Ba3SrCa2F6 (space group C2/m); HSE06; calculated Eg: 0.00 eV
Sr2TeCl2 (space group P-3m1); HSEsol; calculated Eg: 3.78 eV